ordered Ta0.25Nb0.75N in Pmm2 by PBE → elastic Debye temperature 729.7 K